Simulation summary

single manganese atom on the (111) face of palladium by PBEsol => distance to the nearest Pd atom (at its lowest site) 2.45 Å, height above the clean surface's outermost atom (at its lowest site) 1.83 Å, Bader charge (at its lowest site) 0.72 e, magnitude of its Hirshfeld spin moment (at its lowest site) 4.49 μB, energy in the hcp hollow less that in the fcc hollow -0.017 eV